Calculated properties

thermal (plasma-free) ALD of W on W(110), W(C6H6)2 + H2O2 chemistry, doses: 10 Pa for 2 s then 100 Pa for 10 s, with 5 s purges / a mean-field microkinetic model on RPBE//rev-vdW-DF2 (worse than guessing on published processes) (remark: this model missed its lab check; the model has no sink for the precursor's carbon, so any that stays limits growth; saturation is unsure, as dense layers rebuild the surface; no growth of W, with solid W17O47 favoured; that may be false, as this functional puts deposition too far uphill) / net W loading per cycle at T = 100 °C 0.00 atoms/nm² / net W loading per cycle at T = 300 °C 0.00 atoms/nm² / net W loading per cycle at T = 400 °C 0.013 atoms/nm²